First-principles data

A C atom (in C10H18HfNO; bonded to H, 2 C and Hf; one of 5 alike) of the adsorbed product of the step O-Hf(C5H5)(NMe2)2* + iPrOH → O-Hf(C5H5)(NMe2)(OiPr)* + HNMe2 (earlier: HfCp(NMe2)3 binds at O-H and loses NMe2 as HNMe2) on α-cristobalite SiO2(101) with 4.9 Q³ silanols/nm² (adsorbate coverage of 0.61 per nm²) was studied in r2SCAN on r2SCAN+rVV10 geometries (remark: the product may have lower forms), where its Bader charge on C in the ground state equals -0.17 e, its C Bader charge (core-hole state, incl. hole charge) equals -1.28 e, its Bader electrons gained by the adsorbate upon core-hole creation (overestimates the charge transfer) equals 0.09 and its max–min spread in initial-state C 1s chemical shifts among like atoms equals 0.15 eV.